formula & symmetry & theory & calculated VBM–CBM gap [eV] \\
\hline
Na$_2$Pd$_3$O$_4$ & No. 71 & HSE06 & 2.0 \\